DFT results

We ran r2SCAN on Al1 Sb3 V2 (space group P-4m2) and found that its EFG Vzz (V) is -4.52 ×10²¹ V/m², its asymmetry parameter of the electric field gradient at V is 0.95, its absolute value of eQV_zz/h at the vanadium nucleus is 5.68 MHz, its highest-frequency V NQR line is 1.10 MHz, its EFG Vzz (Al) is -2.21 ×10²¹ V/m² and its asymmetry parameter of the electric field gradient at Al is 0.00. We ran r2SCAN on Hf1 In3 (space group I4/mmm) and found that its enthalpy of formation is -0.18 eV per atom. We ran r2SCAN+U on KLaPuBr6 (space group P-31c) and found that its V/N is 40.0 Å3/atom. We ran r2SCAN on La1 Sc1 Se4 Y2 (space group P2/m) and found that its absolute value of eQV_zz/h at the scandium nucleus is 1.10 MHz and its highest-frequency Sc NQR line is 0.233 MHz. We ran r2SCAN on Al1 Pt2 Y1 Zn1 (space group I-4m2) and found that its elastic stiffness C11 is 146 GPa, its elastic stiffness C12 is 113 GPa, its elastic stiffness C13 is 125 GPa, its elastic stiffness C33 is 200 GPa, its elastic stiffness C44 is 39.3 GPa and its elastic stiffness C66 is 42.3 GPa. We ran r2SCAN on Zr5VSb2 (space group I4/mcm) (remark: With all its spins parallel, the crystal lies 8.3 meV per spin above this order in r2SCAN, which is far less than in the model. So its spins don't follow the model, and none of these values can be relied on) and found that its average V spin magnetic moment within the atomic sphere is 1.04 Bohr magnetons. We ran r2SCAN on In1 Mg2 Sn3 (space group Cmmm) and found that its volumetric mass density is 5.84 g/cm³. When La7Pt3 (space group P63mc) is calculated with r2SCAN, the Drude plasma energy ħΩ_p is 1.76 eV, the RMS Fermi velocity is 2.01 ×10⁵ m/s, the resistivity–mean free path product (ρλ) is 34.4 ×10⁻¹⁶ Ω m², the lowest free-carrier plasma energy is 1.62 eV, the maximum plasma energy ħω_p is 2.02 eV and the figure of merit ρλ along the optimal transport axis is 26.9 ×10⁻¹⁶ Ω m². When Hf1 La3 Se8 Tl3 (space group R-3m) is calculated with r2SCAN+rVV10, the EFG Vzz (Tl) is -6.38 ×10²¹ V/m², the asymmetry parameter of the electric field gradient at Tl is 0.34, the EFG Vzz (La) is 6.37 ×10²¹ V/m², the asymmetry parameter of the electric field gradient at La is 0.16, the absolute value of eQV_zz/h at the lanthanum nucleus is 31.7 MHz and the highest-frequency La NQR line is 6.78 MHz. We ran r2SCAN on Al1 Co2 Fe1 (space group Fm-3m) and found that its Fermi-level DOS projected onto Co 3d orbitals (per eV per Co atom) is 0.23, its Fermi-level DOS projected onto Fe 3d orbitals (per eV per Fe atom) is 0.092 and its Fermi-level DOS projected onto Al 3p orbitals (per eV per Al atom) is 0.20. We ran r2SCAN shifted to the HSE06 gap on F4 Na2 Sr1 (space group I4_1/amd) and found that its long-wavelength refractive index is 1.39, its ε_inf is 1.94, its index of refraction at 589 nm is 1.40, its long-wavelength Δn is 0.004, its Δn(589 nm) is 0.004 and its Abbe value is 100. When terbium nitride (space group Fm-3m) is calculated with r2SCAN shifted to the HSE06 gap, the direct-transition absorption coefficient α(589 nm) is 22 per μm and the ideal solar cell efficiency for a 0.5 μm thick absorber with direct absorption only is 19.4 %. We ran r2SCAN+U on Cl4 F1 Np2 O2 (space group C2/m) and found that its enthalpy of formation is -2.68 eV per atom. We ran r2SCAN on Nb6 Rh1 W1 (space group Pm-3) and found that its N(EF) with SOC is 0.84 per eV per atom and its cohesive energy including spin-orbit coupling is 6.51 eV per atom. We ran r2SCAN on Ba1 Bi2 O6 (space group P-31m) and found that its effective mass of holes in the a–b plane is 5.6 m_e and its hole effective mass along the c axis is 3.0 m_e. We ran r2SCAN on Al11 Ga3 (space group Immm) and found that its mean Ga Bader volume is 21.2 Å³ and its mean Al Bader volume is 16.7 Å³.